hexagonal PdAu3Cu2In3 (10-10) (P-62m, hexagonal), 6.6 Å thick film
functional: DFT (r2SCAN)
work function φ: 4.70 eV

orthorhombic InCrO3 (001) (Pnma, orthorhombic), 10.3 Å thick film
functional: DFT-PBEsol
remark: not the ground state
work function φ: 4.43 eV

monoclinic Au3GaSn (010) (P2_1/m, monoclinic), 6.3 Å thick film
functional: HSE12s+SOC
work function φ: 4.56 eV

Co2Ni, (001) thin film, ≈10-Å-thick layer, film plane {100} in the underlying cubic frame, outermost Co exchanged for Fe
functional: HSEsol
work function φ: 4.60 eV

hexagonal indium metal (10-11) (P6_3/m, hexagonal), 8.2 Å thick film
functional: DFT-PBEsol
work function φ: 4.01 eV
measured: In (tetragonal, In type, I4/mmm): work function = 4.08 eV

BaLa3 (R-3m), (10-10) surface, 10.8 Å film
functional: AM05
work function φ: 1.49 eV

monoclinic Au3Sn4 (100) (C2/m, monoclinic), 3.8 Å thick film
functional: HSEsol
work function φ: 4.63 eV

BaMg2AgZn (I4mm), (100) surface, 9.1 Å film
functional: hybrid DFT (HSE06)
work function φ: 3.07 eV